DFT results

| crystal | space group | method | result |
|---|---|---|---|
| C<sub>12</sub>H<sub>13</sub>NO<sub>8</sub> | P-1, no. 2 | r2SCAN+rVV10 | conduction-band density-of-states effective mass 7.6 m_0; 300 K effective density of conduction-band states N<sub>C</sub> 5.2e+20 per cm³; spacing of the two lowest CBs 0.01 eV; density-of-states mass m<sub>d</sub>* for holes 15 m_0; hole effective density of states (Nv) at room temperature 1.5e+21 per cm³; splitting of the top two valence bands 0.07 eV |
| Li<sub>6</sub>HO(PO<sub>4</sub>) | F-43m, no. 216 | r2SCAN | conduction-band density-of-states effective mass 5.1 m_0; 300 K effective density of conduction-band states N<sub>C</sub> 2.9e+20 per cm³; spacing of the two lowest CBs 0.67 eV; hole effective mass m<sub>h</sub>* 10 m_0; density-of-states mass m<sub>d</sub>* for holes 13 m_0; hole effective density of states (Nv) at room temperature 1.2e+21 per cm³ |
| Pm<sub>3</sub>OSF<sub>5</sub> | Pm, no. 6 | r2SCAN | conduction-band density-of-states effective mass 0.77 m_0; 300 K effective density of conduction-band states N<sub>C</sub> 1.7e+19 per cm³; spacing of the two lowest CBs 0.80 eV; hole effective mass m<sub>h</sub>* 4.0 m_0; density-of-states mass m<sub>d</sub>* for holes 7.4 m_0; hole effective density of states (Nv) at room temperature 5e+20 per cm³ |
| CrOF | P2<sub>1</sub>/m, no. 11 | r2SCAN+U | conduction-band density-of-states effective mass 9.9 m_0; 300 K effective density of conduction-band states N<sub>C</sub> 7.9e+20 per cm³; gap to the next-higher conduction band in the same spin channel 0.00 eV; ΔE from CBM to opposite-spin CBM 0.21 eV; hole effective mass m<sub>h</sub>* 16 m_0; density-of-states mass m<sub>d</sub>* for holes 9.5 m_0 |
| NaLa<sub>2</sub>AlS<sub>5</sub> | Cmc2<sub>1</sub>, no. 36 | r2SCAN | conduction-band density-of-states effective mass 1.3 m_0; 300 K effective density of conduction-band states N<sub>C</sub> 3.7e+19 per cm³; spacing of the two lowest CBs 0.19 eV; hole effective mass m<sub>h</sub>* 0.76 m_0; density-of-states mass m<sub>d</sub>* for holes 1.0 m_0; hole effective density of states (Nv) at room temperature 2.5e+19 per cm³ |
| NaGa(SeO<sub>4</sub>)<sub>2</sub> | C2/m, no. 12 | r2SCAN | conduction-band density-of-states effective mass 0.55 m_0; 300 K effective density of conduction-band states N<sub>C</sub> 1e+19 per cm³; spacing of the two lowest CBs 1.47 eV; hole effective mass m<sub>h</sub>* 2.3 m_0; density-of-states mass m<sub>d</sub>* for holes 3.2 m_0; hole effective density of states (Nv) at room temperature 1.5e+20 per cm³ |
| Tl<sub>2</sub>Np<sub>2</sub>ZrSe<sub>6</sub> | C2/m, no. 12 | r2SCAN+rVV10 | conduction-band density-of-states effective mass 0.57 m_0; 300 K effective density of conduction-band states N<sub>C</sub> 1.1e+19 per cm³; gap to the next-higher conduction band in the same spin channel 0.20 eV; ΔE from CBM to opposite-spin CBM 0.25 eV; hole effective mass m<sub>h</sub>* 0.64 m_0; density-of-states mass m<sub>d</sub>* for holes 1.1 m_0 |
| CePtCl<sub>6</sub> | C2/m, no. 12 | r2SCAN+rVV10 | conduction-band density-of-states effective mass 48 m_0; 300 K effective density of conduction-band states N<sub>C</sub> 8.4e+21 per cm³; spacing of the two lowest CBs 0.01 eV; hole effective mass m<sub>h</sub>* 2.2 m_0; density-of-states mass m<sub>d</sub>* for holes 13 m_0; hole effective density of states (Nv) at room temperature 1.2e+21 per cm³ |
| MoO<sub>3</sub> | P6<sub>3</sub>, no. 173 | r2SCAN | conduction-band density-of-states effective mass 2.6 m_0; 300 K effective density of conduction-band states N<sub>C</sub> 1.1e+20 per cm³; spacing of the two lowest CBs 0.40 eV; hole effective mass m<sub>h</sub>* 4.2 m_0; density-of-states mass m<sub>d</sub>* for holes 11 m_0; hole effective density of states (Nv) at room temperature 8.6e+20 per cm³ |
| Cs<sub>4</sub>AuH<sub>2</sub>Cl | P2/m, no. 10 | r2SCAN+rVV10 | conduction-band density-of-states effective mass 0.69 m_0; 300 K effective density of conduction-band states N<sub>C</sub> 1.4e+19 per cm³; spacing of the two lowest CBs 0.53 eV; hole effective mass m<sub>h</sub>* 0.74 m_0; density-of-states mass m<sub>d</sub>* for holes 0.81 m_0; hole effective density of states (Nv) at room temperature 1.8e+19 per cm³ |
| Cs<sub>2</sub>CoI<sub>5</sub> | I4mm, no. 107 | r2SCAN+U+rVV10 | conduction-band density-of-states effective mass 1.5 m_0; 300 K effective density of conduction-band states N<sub>C</sub> 4.8e+19 per cm³; gap to the next-higher conduction band in the same spin channel 3.87 eV; ΔE from CBM to opposite-spin CBM 1.71 eV; hole effective mass m<sub>h</sub>* 0.68 m_0; density-of-states mass m<sub>d</sub>* for holes 2.0 m_0 |
| LaCu<sub>4</sub>Ga | F-43m, no. 216 | r2SCAN | conduction-band density-of-states effective mass 1.2 m_0; 300 K effective density of conduction-band states N<sub>C</sub> 3.3e+19 per cm³; spacing of the two lowest CBs 0.00 eV; hole effective mass m<sub>h</sub>* 0.61 m_0; density-of-states mass m<sub>d</sub>* for holes 2.1 m_0; hole effective density of states (Nv) at room temperature 7.7e+19 per cm³ |